Calculated properties

trigonal Ra2SrPo3 [P-3m1], (10-10)-oriented surface, film thickness 17.4 Å by DFT-r2SCAN → theoretical band gap 1.08 eV
triclinic V2S3 [P-1], substitutional bromine on the sulfur site (site 2 of 3), 1/18 substitution by DFT-r2SCAN (remark: doubtful) → ΔE_sub 0.08 eV
trigonal Ag2Cu7 [P-31m], (11-20)-oriented surface, film thickness 4.6 Å by r2SCAN+D3(BJ)-ATM (remark: doubtful: it includes the strain energy of another functional's geometry) → surface energy 1.67 J m⁻²
orthorhombic Ta2Mo4RuIr [Pmmm] by DFT (LDA) → electronic density of states near the Fermi level (within about 0.4 eV) 0.989 states/eV per atom